DFT results

[PET-OMat-S (machine-learned potential)] V2MnSn3Si3 (space group C2): Debye temperature derived from elastic moduli = 355.0 K
[PET-MAD-S 1.6 (machine-learned potential)] CsKNH5 (space group Cm): Debye temperature derived from elastic moduli = 198.1 K
[SevenNet-l3i5 (machine-learned potential)] Ca5MgTe6 (space group #12): Debye temperature derived from elastic moduli = 216.6 K
[CHGNet 0.3.0+D3(BJ) (machine-learned potential)] HfZrMo2O10 (space group P-1): Debye temperature derived from elastic moduli = 290.8 K